Formula & Symmetry & Functional & Result \\
\hline
Ca$_3$EuO$_{12}$Ti$_4$ & Pm, no. 6 & DFT (r2SCAN) & largest sphere-integrated spin magnetic moment 6.45 μ_B \\
ZnNiAlO4 & C2/c & r²SCAN+U & largest sphere-integrated spin magnetic moment 1.00 μ_B; avg. spin splitting (VBM − 1 eV to VBM) 0.070 eV; mean spin-splitting energy over the first 1 eV of the unoccupied bands 0.078 eV; min E(other magnetic orders) − min E(altermagnetic orders) 1.5 meV per magnetic atom \\
CuLa$_2$O$_6$Pt & C2/m, no. 12 & r²SCAN+U & largest sphere-integrated spin magnetic moment 0.68 μ_B \\
Cl$_3$Gd$_2$H$_2$I & P3m1, no. 156 & r²SCAN+rVV10 & largest sphere-integrated spin magnetic moment 6.85 μ_B \\
Au$_2$MnPt & I4/mmm, no. 139 & DFT (r2SCAN) & largest sphere-integrated spin magnetic moment 4.20 μ_B \\
Sc$_2$YZr$_2$ & P4/mbm, no. 127 & DFT (r2SCAN) & largest sphere-integrated spin magnetic moment 0.27 μ_B; avg. spin splitting (VBM − 1 eV to VBM) 0.036 eV; mean spin-splitting energy over the first 1 eV of the unoccupied bands 0.039 eV; max. current spin polarization P$_{max}$ 9 %; min E(other magnetic orders) − min E(altermagnetic orders) 4.9 meV per magnetic atom \\
F$_6$MoRbSn & Imma, no. 74 & r²SCAN+U & largest sphere-integrated spin magnetic moment 1.72 μ_B; min E(other magnetic orders) − min E(altermagnetic orders) -2.3 meV per magnetic atom \\
AmO$_4$V & Fddd, no. 70 & DFT (r2SCAN) & largest sphere-integrated spin magnetic moment 5.42 μ_B \\
K$_2$MoNaO$_4$ & I-4, no. 82 & r²SCAN+U & largest sphere-integrated spin magnetic moment 0.40 μ_B \\
O$_{11}$Si$_4$V$_2$ & P-1, no. 2 & r²SCAN+U & largest sphere-integrated spin magnetic moment 1.46 μ_B \\
FeNiP & P-62m, no. 189 & DFT (r2SCAN) & largest sphere-integrated spin magnetic moment 2.63 μ_B \\
CaMn$_4$Sb$_{12}$ & Im-3, no. 204 & DFT (r2SCAN) & largest sphere-integrated spin magnetic moment 3.61 μ_B; min E(other magnetic orders) − min E(altermagnetic orders) -36 meV per magnetic atom \\
Cu$_4$Sc$_3$Ti & P4/mmm, no. 123 & DFT (r2SCAN) & largest sphere-integrated spin magnetic moment 0.68 μ_B \\
Cl$_2$CoF$_4$K$_2$ & C2/m, no. 12 & r²SCAN+U & largest sphere-integrated spin magnetic moment 1.05 μ_B \\
LaS$_6$Yb$_3$ & P2$_1$/m, no. 11 & r²SCAN+rVV10 & largest sphere-integrated spin magnetic moment 0.74 μ_B \\
Ba$_2$CaCo$_8$O$_{14}$Y & P1, no. 1 & r²SCAN+U & largest sphere-integrated spin magnetic moment 2.77 μ_B \\
CuF$_3$ & P6$_3$22, no. 182 & DFT (r2SCAN) & largest sphere-integrated spin magnetic moment 1.12 μ_B; avg. spin splitting (VBM − 1 eV to VBM) 0.029 eV; mean spin-splitting energy over the first 1 eV of the unoccupied bands 0.067 eV; min E(other magnetic orders) − min E(altermagnetic orders) 39 meV per magnetic atom \\
AlFeMnMo & P4mm, no. 99 & DFT (r2SCAN) & largest sphere-integrated spin magnetic moment 3.32 μ_B \\
AlCdCrS$_4$ & P4$_1$22, no. 91 & DFT (r2SCAN) & largest sphere-integrated spin magnetic moment 2.78 μ_B; min E(other magnetic orders) − min E(altermagnetic orders) -19 meV per magnetic atom \\
B$_6$Fe$_2$Sr & Immm, no. 71 & DFT (r2SCAN) & largest sphere-integrated spin magnetic moment 1.63 μ_B \\
La$_5$S$_{12}$U$_2$ & C2/m, no. 12 & r²SCAN+rVV10 & largest sphere-integrated spin magnetic moment 1.53 μ_B \\
CoCu$_2$Pt$_9$ & P4/mmm, no. 123 & DFT (r2SCAN) & largest sphere-integrated spin magnetic moment 2.33 μ_B \\
GdLi$_3$P$_2$ & P-3m1, no. 164 & DFT (r2SCAN) & largest sphere-integrated spin magnetic moment 7.01 μ_B \\
K4PbPu3O12 & R-3 & r²SCAN+U & largest sphere-integrated spin magnetic moment 1.97 μ_B \\
Cl$_2$CuO$_6$Se$_2$Sr$_2$ & P2$_1$/c, no. 14 & r²SCAN+U & largest sphere-integrated spin magnetic moment 0.73 μ_B; min E(other magnetic orders) − min E(altermagnetic orders) -7.5 meV per magnetic atom \\
Na$_3$NpO$_4$ & Fmmm, no. 69 & r²SCAN+U & largest sphere-integrated spin magnetic moment 1.72 μ_B \\
CsCrP₂O₇ & No. 14 & r²SCAN+U & largest sphere-integrated spin magnetic moment 2.42 μ_B; min E(other magnetic orders) − min E(altermagnetic orders) -0.8 meV per magnetic atom \\
RbNa2Mn3(P2O7)2Cl & C2/c & r²SCAN+U & largest sphere-integrated spin magnetic moment 4.22 μ_B; min E(other magnetic orders) − min E(altermagnetic orders) -5.5 meV per magnetic atom \\
Al$_3$Mn & Pmmn, no. 59 & DFT (r2SCAN) & largest sphere-integrated spin magnetic moment 2.80 μ_B \\
CoCuO$_8$S$_2$ & P2$_1$/c, no. 14 & r²SCAN+U & largest sphere-integrated spin magnetic moment 2.61 μ_B; avg. spin splitting (VBM − 1 eV to VBM) 0.020 eV; mean spin-splitting energy over the first 1 eV of the unoccupied bands 0.002 eV; min E(other magnetic orders) − min E(altermagnetic orders) 3.1 meV per magnetic atom \\
AuGd$_4$LiO$_8$ & Cmmm, no. 65 & DFT (r2SCAN) & largest sphere-integrated spin magnetic moment 6.86 μ_B \\
Ta2Mn3Ru & P63/mmc & DFT (r2SCAN) & largest sphere-integrated spin magnetic moment 2.60 μ_B; min E(other magnetic orders) − min E(altermagnetic orders) -51 meV per magnetic atom \\